DFT results

alpha-NaS, (101̄0)-oriented surface, 4.4 Å slab / PBEsol / mean nearest-neighbour distance: 2.419 Å / film thickness (nucleus to nucleus): 2.391 Å / shortest interatomic distance d_min: 2.141 Å
hexagonal NiSe, (101̄0)-oriented surface, 12.7 Å slab / r2SCAN / mean nearest-neighbour distance: 2.452 Å / film thickness (nucleus to nucleus): 11.52 Å / shortest interatomic distance d_min: 2.438 Å